DFT results

rev-vdW-DF2 run on CF3CO on CO-precovered Rh(111) (4.0 CO/nm²), A = 1.01 nm² (remark: this method missed its lab check on clean surfaces) finished: E_form using H2O, CH4, HF and H2 gases as references = 3.71 eV, E_ads − E_ads(clean surface), positive if weaker = 0.08 eV
r²SCAN+rVV10//rev-vdW-DF2 run on CCN(ads) on Al-terminated CuAl2(001), θ phase (remark: the same calculation in rev-vdW-DF2 missed its lab check) finished: formation energy referenced to gas-phase CH4, NH3 and H2 = 3.54 eV
HSE06 run on one H sitting in an O vacancy of amorphous In-Ga oxide having In:Ga = 1:5, chemical potentials from (1/2)O2 and (1/2)H2, E_F at the CB edge, mean value for 9 sites with 1 In/2 Ga coordination (remark: a learned potential made the glass; not checked against measurements; some of its traps are shallow in r2SCAN, and may ionise in a larger cell) finished: energy required to form the defect in charge state -1 = 4.44 eV
DD-PBE0 run on substitutional Cl at the O site in a-InGaZnO with In:Ga:Zn = 3:1:1, on O site, pre-defect bond distances 2.07 Å to Zn and 2.12/2.16/2.22 Å to In, E_C − E_F = 0, w.r.t. ½Cl2 and ½O2 (remark: a learned potential made the glass; not checked against measurements; one site in one model) finished: energy required to form the defect in charge state +1 = 2.48 eV
rev-vdW-DF2 run on atomic H adsorbed on Al/Ni-terminated NiAl(110) precovered with 2.4 (Cp) per nm², A = 1.64 nm² (remark: this method missed its lab check on clean surfaces; the search may have missed a lower arrangement of the layer) finished: E_f [reference species: H2(g)] = -0.29 eV
HSE06 (relaxed in HSE06) run on Cl_O in amorphous In-Zn oxide (In:Zn = 2:1), O site, host d(O–In) = 2.10, 2.18, 2.26, 2.26 Å, E_F = E_CBM, μ = ½E(Cl2) and ½E(O2) (remark: a learned potential made the glass; not checked against measurements; one site in one model; the ion has left its site, so it's more like an interstitial near a neutral vacancy) finished: energy required to form the defect in charge state -1 = 2.73 eV
r²SCAN run on interstitial H near the interface of amorphous SiO2 on amorphous InGaZnO4 (model 2), 3.5 Å into the amorphous InGaZnO4 from interface 2, bonded to 1 O at charge +1, bonded to 1 Ga + 1 In at charge -1, Fermi level at the VBM of amorphous InGaZnO4, against H2 molecules (remark: one site in one model; not converged with the cell's size; not checked against measurements) finished: formation energy of the -1 charge state = 2.79 eV
HSE06 run on H interstitial near the amorphous HfO2/amorphous Al2O3 interface, on the a-HfO2 side, 2.3 Å from interface 2, bonds: 1 O at charge +1, 2 Hf at charge -1, Fermi level at the valence band maximum of a-HfO2, chemical potential from H2 molecules (remark: one site in one model; its depth differs with its charge; not checked against measurements) finished: formation energy of the -1 charge state = 4.07 eV
DD-PBE0 run on a-Ga2O3 with interstitial O, site that forms a peroxide in charge state 0, with O–Ga bond lengths of 1.92 and 2.08 Å for one O and 1.89 and 2.10 Å for the other, E_F at the CBM, referenced to ½O2 (remark: a learned potential made the glass; not checked against measurements, and a related check on crystals missed; a single hole may be bound too weakly; one site in one model) finished: energy required to form the defect in charge state -1 = -0.62 eV
r²SCAN+rVV10//rev-vdW-DF2 run on Pt(MeCp)(CH2)(CH3)2 adsorbed on Pt(111) (remark: the same calculation in rev-vdW-DF2 missed its lab check) finished: energy of formation from Pt(s), CH4(g) and H2(g) = 7.70 eV
HSE06 (relaxed in HSE06) run on interstitial Cl in amorphous In-Ga-Zn oxide (In:Ga:Zn = 3:2:1), at a site where it rests at charge -1 as a chloride ion, with Cl bonded to In at 2.66 Å, In at 2.75 Å, Fermi level at the conduction band minimum, against ½Cl2 (remark: a learned potential made the glass; not checked against measurements; one site in one model; includes a lasting rearrangement of the glass) finished: energy required to form the defect in charge state -1 = 0.07 eV
r²SCAN run on F on O's site in amorphous In-Zn oxide (In:Zn = 1:1), at an O site originally bonded to In at 2.10 Å, In at 2.14 Å, In at 2.17 Å, In at 2.18 Å, Fermi level at the conduction band minimum, against ½F2 and ½O2 (remark: a learned potential made the glass; not checked against measurements; one site in one model; in a larger cell the conduction band may take its electrons) finished: energy required to form the defect in charge state -1 = 1.48 eV